First-principles data

r²SCAN+rVV10 run on organosilicate glass (SiCOH) with two methyl groups to three Si (modelled as Si27C18O45H54), reaction Si-O + H2 → Si-H + H-O of one molecule with one Si-O bond, at one 1.64 Å bond picked as typical, with the attacked Si bonded to 3 O and 1 C, and the leaving O to 2 Si at an angle of 134° to the bond (remark: this method missed its lab check on reaction energies; the glass is a bond-switching model) finished: free energy change of the reaction at 25 °C with every gaseous species at 1 bar = 1.70 eV, free energy change of the reaction at 400 °C with every gaseous species at 1 bar = 2.15 eV, free energy change of the reaction at 900 °C with every gaseous species at 1 bar = 2.75 eV
r²SCAN+rVV10 run on organosilicate glass (SiCOH) with CH2 as a quarter of its bridges (modelled as Si32C16O48H32), reaction Si-O + HBr → Si-Br + H-O of one molecule with one Si-O bond, at one 1.62 Å bond picked for a low product, with the attacked Si bonded to 4 O, and the leaving O to 2 Si at an angle of 131° to the bond (remark: this method missed its lab check on reaction energies; the glass is a bond-switching model) finished: free energy change of the reaction at 25 °C with every gaseous species at 1 bar = 0.57 eV, free energy change of the reaction at 400 °C with every gaseous species at 1 bar = 1.13 eV, free energy change of the reaction at 900 °C with every gaseous species at 1 bar = 1.85 eV